[r2SCAN+rVV10] (001)-oriented monoclinic ordered CdSb0.5As0.5 surface (space group #14): surface energy = 0.5 J/m²
[r2SCAN+rVV10] WC-type ZrS (space group #187): density = 5.76 g/cm³, energy above competing phases = -209 meV/atom, cohesive energy = 6.43 eV/atom, states at Fermi level = 0.07 per eV per atom
[r²SCAN] (110)-oriented orthorhombic TeO2 surface (space group #60): surface energy = 0.1 J/m²
[r2SCAN+rVV10] BeSnSb2 (space group P-4m2): bulk modulus = 54 GPa
[r2SCAN+rVV10] monoclinic AgCuAsP3 (space group #14): bulk modulus = 86 GPa
[r²SCAN] tetragonal InZn2MgO4 (space group #121): magnetic moment = 0.0 μB per atom
[r²SCAN] BeS3 (space group I-43m), (110) surface: surface energy = 0.4 J/m²
[r2SCAN+rVV10] rhombohedral MgAs2Te2Se2 (space group #166): volume = 25 Å³ per atom
[PBEsol] (11-20)-oriented hexagonal Zn2Mo surface (space group #194): surface energy = 1.9 J/m²
[r2SCAN+rVV10] Sn3TeSe2 (space group Pnma): formation energy = -0.4 eV per atom
[r²SCAN] orthorhombic Rb3PO4 (space group #62): magnetic moment = 0.0 μB per atom
[r²SCAN] (112)-oriented monoclinic Zn4Cd3HgMg4As8 surface (space group #15): ionization energy = 4.3 eV
[r²SCAN] tetragonal Cu3Mn (space group #139): volume = 12 Å³ per atom
[Meep, on r2SCAN] monoclinic Ir4VNb2TaGe4 (space group #6): wire-grid extinction ratio at 365 nm = 35.0 dB, wire-grid transmittance at 365 nm = 64 %
[r²SCAN] (116)-oriented tetragonal Zn2Cs2As2Cl surface (space group #139): surface energy = 0.3 J/m²
[HSE06] rhombohedral CdNa4P2 (space group #166): computed least direct gap = 1.62 eV
[r²SCAN] YNiH6 (space group R-3m): formation energy = -0.3 eV per atom
[r²SCAN] trigonal Al2TeO6 (space group #162): shear modulus = 178 GPa, Young's modulus = 431 GPa
[r²SCAN] orthorhombic Ni4ThDy (space group #47): density = 9.97 g/cm³, energy above competing phases = 49 meV/atom, states at Fermi level = 0.87 per eV per atom
[r²SCAN] SnGe5Si4 (space group I-4), temperature: 300: lattice thermal conductivity along c at 300 K by the Boltzmann equation in r2SCAN = 38.89 W/(m K)
[r2SCAN+D4] rhombohedral Mo2Si2P5 (space group #160): formation energy = -0.4 eV per atom
[r²SCAN] cubic BeNiV6 (space group #200): volume = 12 Å³ per atom
[G0W0 from r2SCAN] YHf (space group P4/nmm): lifetime of electrons at 2 eV by G0W0 = 3.0 fs, inelastic mean free path of electrons at 2 eV by G0W0 = 1.0 nm, inelastic mean free path of electrons at 5 eV by G0W0 = 0.5 nm, lifetime of holes at 2 eV by G0W0 = 1.9 fs, inelastic mean free path of holes at 2 eV by G0W0 = 0.7 nm
[r²SCAN] tetragonal YSiF (space group #129): formation energy = -2.1 eV per atom